Task: estimate the HISS result for the rhombohedral AgNiPt2 (11-20) surface [R-3m] (6.8 Å thick film) (remark: doubtful: it includes the strain energy of another functional's geometry).
Answer: surface energy 1.81 J/m2

Q: What does r²SCAN+rVV10 give for the monoclinic BiCuTlCl6 (100) surface [C2] (10.4 Å thick film) (remark: doubtful: it includes the strain energy of another functional's geometry)?
A: The surface energy is 0.23 J/m2.

Task: estimate the DFT (r2SCAN) result for the hexagonal Bi2ZnSc6 (10-10) surface [P-62m] (6.7 Å thick film).
Answer: surface energy 1.03 J/m2

Task: estimate the BEEF-vdW result for the tetragonal Bi2RhY (100) surface [P4/nmm] (9.0 Å thick film) (remark: doubtful: it includes the strain energy of another functional's geometry).
Answer: surface energy 0.64 J/m2

Task: estimate the LAK result for the (001) facet of cubic tin dioxide (SnO2) [Fd-3m] (9.0 Å thick film) (remark: doubtful: it includes the strain energy of another functional's geometry).
Answer: surface energy 1.08 J/m2

Q: What does MS0 give for the (10-11) surface of AlB2-type TiB2 [P6/mmm] (12.1 Å film) (remark: doubtful: it includes the strain energy of another functional's geometry)?
A: The surface energy is 3.18 J/m2.

Q: What does DFT (LDA) give for the monoclinic Mg3S2Se (010) surface [Cc] (6.1 Å thick film) (remark: doubtful: it includes the strain energy of another functional's geometry)?
A: The surface energy is 0.66 J/m2.

Task: estimate the hybrid DFT (HSE06) result for the tetragonal Zr2Hf3CN4 (110) surface [I4mm] (4.5 Å thick film) (remark: doubtful: it includes the strain energy of another functional's geometry).
Answer: surface energy 1.67 J/m2

Q: What does DFT (r2SCAN) give for the (010) surface of TiIr [Cmcm] (4.1 Å film) (remark: doubtful: the cells may differ in a second way, such as a distortion that only some of them made, so their differences needn't come from the stated change)?
A: The surface energy is 2.35 J/m2.

Q: What does DFT (PBEsol) give for the orthorhombic PdSrBa2 (010) surface [Immm] (6.1 Å thick film)?
A: The surface energy is 0.40 J/m2.

Task: estimate the HSE03 result for the (311) surface of fcc Ir [Fm-3m] (13.9 Å film) (remark: doubtful: it includes the strain energy of another functional's geometry).
Answer: surface energy 3.23 J/m2

Task: estimate the hybrid DFT (HSE06) result for the cubic Co2MnTa (110) surface [Fm-3m] (8.3 Å thick film) (remark: doubtful: it includes the strain energy of another functional's geometry).
Answer: surface energy 2.54 J/m2

Task: estimate the DFT (PBEsol) result for the tetragonal CsBr2 (110) surface [I4/mmm] (10.3 Å thick film).
Answer: surface energy 0.08 J/m2

Q: What does r²SCAN+rVV10 give for the tetragonal Ti2CoGe2 (100) surface [P4/mbm] (6.1 Å thick film)?
A: The surface energy is 1.98 J/m2.

Task: estimate the SG4 result for the trigonal Y2SSeH2 (11-20) surface [P-3m1] (9.4 Å thick film) (remark: doubtful: it includes the strain energy of another functional's geometry).
Answer: surface energy 1.18 J/m2

Q: What does TM give for the hexagonal Ag3Au2Y3 (10-10) surface [P-62m] (19.1 Å thick film) (remark: doubtful: it includes the strain energy of another functional's geometry)?
A: The surface energy is 1.58 J/m2.

Q: What does DFT (r2SCAN) give for the rhombohedral CrAuTe2 (10-10) surface [R-3m] (10.3 Å thick film)?
A: The surface energy is 0.55 J/m2.

Q: What does hybrid DFT (HSE06) give for the tetragonal Ru5NbTi4 (110) surface [P4/mmm] (4.3 Å thick film) (remark: doubtful: it includes the strain energy of another functional's geometry)?
A: The surface energy is 2.65 J/m2.

Task: estimate the rVV10 result for the trigonal Bi2Hg (10-10) surface [P-3m1] (3.9 Å thick film) (remark: doubtful: it includes the strain energy of another functional's geometry).
Answer: surface energy 0.46 J/m2

Task: estimate the hybrid DFT (HSE06) result for the beta-thorium disilicide (11-20) surface (12.3 Å thick film) (remark: doubtful: it includes the strain energy of another functional's geometry).
Answer: surface energy 0.94 J/m2

Q: What does hybrid DFT (HSE06) give for the monoclinic Cu3TlS2 (110) surface [C2/m] (10.9 Å thick film) (remark: doubtful: it includes the strain energy of another functional's geometry)?
A: The surface energy is 0.26 J/m2.

Task: estimate the HISS+SOC result for the tetragonal NbTa4C4 (001) surface [I4/m] (8.9 Å thick film) (remark: doubtful: it includes the strain energy of another functional's geometry).
Answer: surface energy 2.08 J/m2

Task: estimate the r²SCAN+SOC result for the cubic SnAuSb (001) surface [P213] (6.6 Å thick film) (remark: doubtful: it includes the strain energy of another functional's geometry).
Answer: surface energy 0.51 J/m2

Q: What does DFT (PBEsol) give for the (100) surface of SrAu2Sn2 [P4/nmm] (4.6 Å film)?
A: The surface energy is 0.67 J/m2.

Q: What does DFT (PBEsol) give for the trigonal Ti4CP2N (11-20) surface [P-3m1] (7.8 Å thick film)?
A: The surface energy is 2.40 J/m2.

Task: estimate the vdW-DF-cx result for the rhombohedral Hf2Te3 (10-10) surface [R-3] (7.9 Å thick film) (remark: doubtful: it includes the strain energy of another functional's geometry).
Answer: surface energy 0.82 J/m2

Task: estimate the DFT (PBEsol) result for the (101) surface of Ta3Nb2Au [P4/mmm] (12.6 Å film).
Answer: surface energy 2.58 J/m2

Task: estimate the DFT (r2SCAN) result for the (11-20) surface of Zr3N2 [R3m] (6.4 Å film).
Answer: surface energy 2.21 J/m2

Task: estimate the DFT (LDA) result for the (0001) surface of TaIr3 [R-3m] (4.5 Å film) (remark: doubtful: it includes the strain energy of another functional's geometry).
Answer: surface energy 3.41 J/m2

Task: estimate the rev-vdW-DF2 result for the (001) surface of α-Sr2VO4 [I4/mmm] (6.3 Å film) (remark: doubtful: it includes the strain energy of another functional's geometry).
Answer: surface energy 0.81 J/m2

Q: What does DFT (LDA) give for the bcc vanadium (10-11) surface (10.2 Å thick film) (remark: doubtful: it includes the strain energy of another functional's geometry)?
A: The surface energy is 2.74 J/m2.
Experimentally, V (bcc, Im-3m) has a mean surface energy of 2.5 J/m².

Task: estimate the PET-MAD-S 1.6 (machine-learned potential) result for the cubic Ni2LiSi (110) surface [Fm-3m] (7.7 Å thick film).
Answer: surface energy 1.42 J/m2